| Compound | Case | Theory | Remark | Thermodynamic transition level ε(+1/0) relative to the valence band maximum of amorphous In2O3 [eV] |
|---|---|---|---|---|
| indium substituting for hafnium near the interface of amorphous HfO2 on amorphous In2O3 | within a-HfO2, 1.3 Å beyond interface 1, first shell of 6 O | TASK | one site in one model; a metastable level in HSE06; involves a charge at which the stack's own anions bond to each other; not converged with the cell's size; the same calculation in HSE06 missed its lab check | 0.89 |